Simulation summary

Formula; Case; Functional; Remark; XPS chemical shift of C 1s vs. C bonded to 2 H, N and C in Hf(NEtMe)4(g) [eV]
α-cristobalite SiO2(101) with 4.9 single silanols per nm²; "C atom (in C6H18HfN3; bonded to 2 H, N and C; one of 2 alike) of the adsorbed product of the step O-Hf(NEtMe)3* + NH3 → O-Hf(NH2)(NEtMe)2* + HNEtMe (earlier: Hf(NEtMe)4 binds at O-H and loses NEtMe as HNEtMe), coverage 0.61 per nm²"; HSE06 ΔSCF on r2SCAN+rVV10 geometries; "not checked against measurements; the product may have lower forms"; -0.17